At the r2SCAN+rVV10 level, C12H12FNO3 in P-1 shows a distance to the next valence band of 0.17 eV.